| Crystal | Symmetry | Theory | Calculated min. direct gap [eV] |
|---|---|---|---|
| LiHS | Pnma | HSE | 5.06 |
| tetragonal K<sub>3</sub>TaTe<sub>4</sub> | P-42<sub>1</sub>c, #114 | GGA-PBE | 1.31 |